According to r2SCAN+U+rVV10, the (011) surface of CoSeO4·5H2O [P-1] (ending in O (out of OH2) over 2 H (out of OH2) and H, from the bulk band edges) has a conduction band minimum below the vacuum level of 3.29 eV.

According to r2SCAN with HSE06 band edges, Lu on Ta's site in LuTaO4 [I41/a] (remark: further charges may be stable) has a FWHM at 300 K of the luminescence from electron capture by a centre of charge -1 of 0.64 eV.

According to r2SCAN with HSE06 band edges, hydrogen in an interstitial position in KLi₄NbO₅ [P-1] (remark: further charges may be stable) has a transition level ε(+/−) measured from the VBM of 3.86 eV and a transition level ε(+/−) measured down from the CBM of 1.73 eV.

According to r2SCAN with HSE06 band edges, cobalt on the gallium site in GaVO₄ [C2/m] (remark: further charges may be stable) has a transition level ε(0/−) measured from the VBM of 2.47 eV and a transition level ε(0/−) measured down from the CBM of 1.24 eV.